Simulation summary

SF6 adsorbed on α-quartz SiO2(0001) with 9.7 geminal silanols per nm², coverage 0.70 per nm², intact; HSE06-D3//r²SCAN+rVV10 (remark: the same calculation in r2SCAN+rVV10 missed its lab check); electronic adsorption energy ΔE$_{ads}$, exothermic negative -0.21 eV
adsorbed TaCl$_5$ on clean Cu$_2$O(111), associative (non-dissociative) adsorption at 0.81 nm⁻²; rev-vdW-DF2//r²SCAN+rVV10 (remark: not checked against measurements; distant slab atoms move, so it may depend on the cell's size; the surface is metastable, as it has a lower form); electronic adsorption energy ΔE$_{ads}$, exothermic negative -3.01 eV
atomic F adsorbed on bare Si0.5Ge0.5(100), with buckled dimers (p(2×2)), at an adsorbate coverage of 0.82 per square nanometre; r²SCAN+rVV10 (remark: this method missed its lab check; one random arrangement of the alloy); electronic adsorption energy ΔE$_{ads}$, exothermic negative -5.49 eV; adsorption energy relative to ½ F$_2$ -4.63 eV
VO(OiPr)3 adsorbed on bare Cu(111), coverage 0.67 per nm², intact; rev-vdW-DF2 (remark: the same calculation in r2SCAN+rVV10 missed its lab check); electronic adsorption energy ΔE$_{ads}$, exothermic negative -1.34 eV
CH3 adsorbed on Rh(111) precovered with 1.3 acac per nm², 1.57 nm² cell, acac: acetylacetonate; RPBE//rev-vdW-DF2 (remark: the same calculation in rev-vdW-DF2 missed its lab check on clean surfaces); adsorbate binding energy (negative = attractive) -1.33 eV
pyridine adsorbed on bare α-Al2O3(0001), associative (non-dissociative) adsorption at 0.73 nm⁻²; HSE06-D3//r²SCAN+rVV10; electronic adsorption energy ΔE$_{ads}$, exothermic negative -2.13 eV
Si$_3$H$_8$ on Si-terminated C54 TiSi$_2$(111) with 10.3 preadsorbed Cl atoms per nm², surface cell area 1.36 nm²; rev-vdW-DF2 (remark: this method missed its lab check on clean surfaces; the surface itself rearranges; the layer rearranges into a lower form than its reference; an adsorbed state may be short-lived; it may split as it lands; the layer has a lower arrangement that the search missed; may include a further rebuilding of the surface); adsorbate binding energy (negative = attractive) -0.36 eV
Si2Cl6 adsorbed on Ni/Si-terminated NiSi(111); optB88-vdW//rev-vdW-DF2 (remark: the same calculation in rev-vdW-DF2 missed its lab check); adsorbate binding energy (negative = attractive) -0.71 eV; reaction energy to form it from the gases HCl, SiH$_4$ and H$_2$ -5.62 eV
Al(C$_2$H$_5$)$_2$Br adsorbed on an aluminum-terminated γ-TiAl(110) slab; r²SCAN+rVV10//rev-vdW-DF2 (remark: the same calculation in rev-vdW-DF2 missed its lab check; some starts fell apart, so it may be short-lived; the slab's lower magnetic state isn't used); adsorbate binding energy (negative = attractive) -1.69 eV; formation energy w.r.t. Al(s) + HBr(g) + CH$_4$(g) + H$_2$(g) 0.31 eV
hexafluoroacetylacetone (enol) adsorbed on Ru(0001), with a full layer of H in fcc hollows, associative (non-dissociative) adsorption at 0.99 nm⁻²; r²SCAN+rVV10 (remark: not checked against measurements); electronic adsorption energy ΔE$_{ads}$, exothermic negative -0.68 eV
Al(C2H5)2(acac) adsorbed on Al/Ni-terminated NiAl(110), acac: acetylacetonate; rev-vdW-DF2 (remark: this method missed its lab check); adsorbate binding energy (negative = attractive) -1.07 eV; formation energy w.r.t. Al(s) + CH$_4$(g) + H$_2$O(g) + H$_2$(g) 5.17 eV
O$_3$ on clean monoclinic ZrO$_2$(-111), associative (non-dissociative) adsorption at 0.75 nm⁻²; rev-vdW-DF2//r²SCAN+rVV10; electronic adsorption energy ΔE$_{ads}$, exothermic negative -0.87 eV
AlMe2Cl adsorbed on 4H-SiC(000-1), with one H on each top C atom, associative (non-dissociative) adsorption at 1.02 nm⁻²; RPBE-D3//r²SCAN+rVV10 (remark: not checked against measurements; counts from the monomer, though the vapour can be largely dimers); electronic adsorption energy ΔE$_{ads}$, exothermic negative -0.51 eV
SiMe3(OEt) adsorbed on Si(100)-(2×1), with one Cl on each dimer atom, associative (non-dissociative) adsorption at 0.85 nm⁻²; r²SCAN+rVV10 (remark: not checked against measurements); electronic adsorption energy ΔE$_{ads}$, exothermic negative -0.42 eV
CHF$_3$/hydroxylated anatase TiO$_2$(001), terminal OH density 4.7 nm⁻², associative (non-dissociative) adsorption at 0.78 nm⁻²; r²SCAN+rVV10 (remark: not checked against measurements; the real surface's reconstruction is left out); electronic adsorption energy ΔE$_{ads}$, exothermic negative -0.36 eV
RuCp2 adsorbed on bare RuAl(110), associative (non-dissociative) adsorption at 1.00 nm⁻²; rev-vdW-DF2 (remark: the same calculation in r2SCAN+rVV10 missed its lab check; at best metastable, as a reacted form is lower in r2SCAN+rVV10); electronic adsorption energy ΔE$_{ads}$, exothermic negative -0.82 eV
adsorbed SiCl$_4$ on clean AlN(10-10), associative (non-dissociative) adsorption at 1.08 nm⁻²; RPA+rSE@PBEsol//r²SCAN+rVV10 (remark: not checked against measurements; at best metastable, as a reacted form is lower in r2SCAN+rVV10); electronic adsorption energy ΔE$_{ads}$, exothermic negative -0.68 eV
MoO$_2$Cl$_2$ on hydroxylated bixbyite In$_2$O$_3$(111) with 3.4 bridging OH per nm², associative (non-dissociative) adsorption at 0.56 nm⁻²; ωB97M-V//r²SCAN+rVV10 (remark: not checked against measurements; a bond of the surface opens); electronic adsorption energy ΔE$_{ads}$, exothermic negative -2.88 eV
adsorbed SiCl$_4$ on an unsupported MoS$_2$ monolayer, associative (non-dissociative) adsorption at 0.72 nm⁻²; RPA+rSE@PBEsol//r²SCAN+rVV10 (remark: not checked against measurements); electronic adsorption energy ΔE$_{ads}$, exothermic negative -0.38 eV
AlMe2Cl adsorbed on fluorinated hexagonal La2O3(0001), with 15.0 F per nm², associative (non-dissociative) adsorption at 0.83 nm⁻²; r²SCAN+rVV10 (remark: not checked against measurements; one of several forms of this termination; counts from the monomer, though the vapour can be largely dimers; the surface is metastable, as it has a lower form); electronic adsorption energy ΔE$_{ads}$, exothermic negative -1.76 eV
HNMe2 adsorbed on amorphous Si2N2O with 1.7 NH2, 3.4 OH and 3.4 NH per nm², associative (non-dissociative) adsorption at 0.85 nm⁻²; ωB97M-V//r²SCAN+rVV10 (remark: not checked against measurements; one small patch, and a learned potential made the glass; the surface is metastable, as it has a lower form); electronic adsorption energy ΔE$_{ads}$, exothermic negative -0.69 eV
CH3CN adsorbed on Mo(110); r²SCAN+rVV10//rev-vdW-DF2 (remark: the same calculation in rev-vdW-DF2 missed its lab check); adsorbate binding energy (negative = attractive) -3.49 eV; reaction energy to form it from the gases CH$_4$, NH$_3$ and H$_2$ 0.34 eV
TiCl4 adsorbed on GaAs(100)-(2×2), ending in As-S pairs, associative (non-dissociative) adsorption at 0.78 nm⁻²; RPBE-D3//r²SCAN+rVV10 (remark: not checked against measurements); electronic adsorption energy ΔE$_{ads}$, exothermic negative -0.57 eV
aniline adsorbed on hydroxylated monoclinic HfO2(001), with 7.6 bridging OH per nm², associative (non-dissociative) adsorption at 0.95 nm⁻²; rev-vdW-DF2//r²SCAN+rVV10 (remark: not checked against measurements); electronic adsorption energy ΔE$_{ads}$, exothermic negative -1.11 eV